DFT results

Q: What does optB88-vdW//rev-vdW-DF2 give for the reaction HI* → H* + I* on Ru(0001) precovered with 1.9 (EtCp) per nm² (supercell area of 1.59 nm²) (remark: the same calculation in rev-vdW-DF2 missed its lab check on clean surfaces' barriers; the clean surface's value is doubtful; the clean surface's cell may differ in width)?
A: The coverage-induced shift of the transition-state energy from its clean-surface value, both relative to the gas phase is 0.25 eV.

Q: What does rev-vdW-DF2 give for the reaction MoO2Br2* + Al* → MoO2Br* + AlBr* on Mo(321) precovered with 5.4 Al per nm² (1.11 nm² cell) (remark: this method missed its lab check on clean surfaces' barriers)?
A: The coverage-induced shift of the transition-state energy from its clean-surface value, both relative to the gas phase is 1.30 eV.